| compound | system | method | remark | Zn 1s BE shift (initial state only) vs. mean Zn BE of the defect-free film [eV] | ΔE$_B$(Zn 1s, initial state) with respect to the same site in the defect-free cell [eV] |
|---|---|---|---|---|---|
| amorphous InGaZnO$_4$ with a low mass density of 5.24 g cm⁻³ | Zn atom (bonded to 4 O; 2.80 Å from the defect) at interstitial H (charge +1; as a hydroxyl; nearest metals Ga at 2.4 Å, Ga at 2.5 Å, Ga at 2.5 Å, Ga at 2.6 Å and Zn at 2.8 Å) | r²SCAN | not checked against measurements; a learned potential made the glass; without the cell's charged background, about 0.2 eV higher per unit of positive charge; with the core hole its sign may differ | 0.35 | 0.42 |
| In-Ga-Zn oxide (amorphous, 1:3:6 metal atomic ratio) | Zn atom (bonded to 4 O; 2.63 Å from the defect) at interstitial H (charge -1; as a hydroxyl; nearest metals Zn at 2.5 Å, Ga at 2.5 Å, In at 2.6 Å, Zn at 2.6 Å and Zn at 2.9 Å) | r²SCAN | not checked against measurements; a learned potential made the glass; metals trap two of the electrons, and in HSE06 such forms are almost never as stable as charge +1; includes a lasting rearrangement of the glass; without the cell's charged background, about 0.2 eV higher per unit of positive charge; with the core hole its sign may differ | -0.37 | -0.21 |
| amorphous In-Ga-Zn oxide (In:Ga:Zn = 5:1:6) | Zn atom (bonded to 5 O; 3.85 Å from the defect) at interstitial H (charge -1; as H on metal; nearest metals Zn at 1.6 Å, Zn at 1.7 Å, In at 2.7 Å, In at 3.4 Å and Ga at 3.6 Å) | r²SCAN | not checked against measurements; a learned potential made the glass; usually not the lowest form at this charge; includes a lasting rearrangement of the glass; without the cell's charged background, about 0.2 eV higher per unit of positive charge; with the core hole its sign may differ | -0.12 | -0.34 |
| In-Ga-Zn oxide (amorphous, 1:1:2 metal atomic ratio) | Zn atom (neighbours O at 1.85, 1.90 and 1.92 Å; nearest metal Zn at 2.72 Å; 1.73 Å from the defect) at an O vacancy (charge +2; the missing O was bonded to 2 In and 2 Zn; nearest metals Zn at 1.7 Å, In at 2.6 Å, Ga at 3.0 Å, Zn at 3.1 Å and Zn at 3.2 Å) | r²SCAN | not checked against measurements; a learned potential made the glass; includes a lasting rearrangement of the glass; without the cell's charged background, about 0.2 eV higher per unit of positive charge; with the core hole its sign may differ | 1.12 | 1.03 |